Computed values

| Crystal | Space group | System | Method | Remark | γ_surf [J m⁻²] |
|---|---|---|---|---|---|
| Ag5Cu4 | Fmm2 | (010) surface, 11.8 Å film | MACE-MPA-0 (machine-learned potential) | - | 0.8 |
| Al3NiY3Ge2 | P-62m, #189 | (10-10) surface plane, 11.9 Å slab | vdW-DF | doubtful: it includes the strain energy of another functional's geometry | 1.0 |
| SrCuAsF | P4/nmm | (101) surface, 11.0 Å film | r2SCAN meta-GGA | - | 0.7 |
| NbZr3N4 | R-3m, #166 | (11-20) surface plane, 4.8 Å slab | HISS | doubtful: it includes the strain energy of another functional's geometry | 3.0 |
| In3Pd2Mg2 | C2/m, #12 | (110) surface plane, 7.8 Å slab | DFT-LDA | doubtful: it includes the strain energy of another functional's geometry | 0.9 |
| Eu2PBr | R-3m, #166 | (10-10) surface plane, 7.3 Å slab | r2SCAN meta-GGA | doubtful: it includes the strain energy of another functional's geometry | 0.8 |
| Mg2CdN2 | I4/mmm | (110) surface, 4.4 Å film | DFT-LDA | doubtful: it includes the strain energy of another functional's geometry | 0.9 |
| Sc3Se2S | Immm | (100) surface, 7.5 Å film | r2SCAN meta-GGA | - | 1.0 |
| SrLi2AsH | Cmcm, #63 | (100) surface plane, 4.2 Å slab | SCAN | doubtful: it includes the strain energy of another functional's geometry | 0.7 |
| CuAu3Mg2 | Cmmm, #65 | (010) surface plane, 6.7 Å slab | MS-B86bl | doubtful: it includes the strain energy of another functional's geometry | 0.9 |
| Al4GaIr | I41/amd, #141 | (010) surface plane, 6.3 Å slab | PET-OMAD-S (machine-learned potential) | - | 1.3 |
| Pt2W | Cmcm, #63 | (001) surface plane, 4.5 Å slab | WC | doubtful: it includes the strain energy of another functional's geometry | 2.4 |
| LiCsTeCl6 | P312, #149 | (11-20) surface plane, 6.6 Å slab | HSE06 hybrid DFT | doubtful: it includes the strain energy of another functional's geometry | 0.2 |
| Sn3Au3K | Pmmn, #59 | (001) surface plane, 9.3 Å slab | TM | doubtful: it includes the strain energy of another functional's geometry | 0.7 |
| GaReSi | P4/nmm, #129 | (110) surface plane, 4.5 Å slab | r2SCAN meta-GGA | - | 2.2 |
| CrB-type ScSi | Cmcm | (100) surface, 9.9 Å film | r2SCAN+D3(BJ)-ATM | - | 2.2 |
| AuNb3 | P4/mmm, #123 | (110) surface plane, 9.5 Å slab | r2SCAN+SOC | doubtful: it includes the strain energy of another functional's geometry | 2.0 |
| Be2LiNaP2 | P-3m1, #164 | (11-20) surface plane, 9.1 Å slab | MACE-MPA-0+D3(BJ) (machine-learned potential) | - | 1.1 |
| HgCu2GeS3Se | Cm, #8 | (010) surface plane, 11.7 Å slab | r2SCAN meta-GGA | - | 0.5 |
| Ag5ZrMg4 | P4/mmm, #123 | (110) surface plane, 8.9 Å slab | AM05 | doubtful: it includes the strain energy of another functional's geometry | 1.2 |
| AlGa3Zr3 | C2/m, #12 | (001) surface plane, 12.6 Å slab | r2SCAN meta-GGA | - | 1.9 |
| Ti2NbRu6Al3 | P-3m1 | (10-10) surface, 7.4 Å film | r2SCAN+SOC | - | 2.9 |
| Rh8Ti | I4/mmm, #139 | (110) surface plane, 17.1 Å slab | N12 | doubtful: it includes the strain energy of another functional's geometry | 2.4 |
| GaInZrSc | P4mm, #99 | (110) surface plane, 4.3 Å slab | PET-MAD-S 1.6 (machine-learned potential) | - | 1.3 |
| Zn2AuMg3 | P4/mmm, #123 | (110) surface plane, 9.3 Å slab | PET-OMat-S (machine-learned potential) | - | 0.7 |
| MgYPd | P-62m | (10-10) surface, 19.2 Å film | r2SCAN+D3(BJ)-ATM | - | 1.4 |
| Mg4Pt2InAl | P-6m2 | (11-20) surface, 4.5 Å film | HSEsol | doubtful: it includes the strain energy of another functional's geometry | 1.1 |
| Zn2AgPt2 | P4/mbm, #127 | (100) surface plane, 11.0 Å slab | DFT (PBEsol) | - | 1.7 |
| Zn2ZrGe2 | Cmcm | (001) surface, 9.5 Å film | SG4 | doubtful: it includes the strain energy of another functional's geometry | 1.5 |
| SnSe | I4/m, #87 | (110) surface plane, 12.1 Å slab | DFT (PBEsol) | - | 0.1 |
| TbPd2Ge2 | I4/mmm | (100) surface, 4.2 Å film | PET-OMat-S (machine-learned potential) | - | 1.1 |
| SnSi3C2Ge2 | Fmm2, #42 | (110) surface plane, 4.9 Å slab | r2SCAN meta-GGA | - | 0.6 |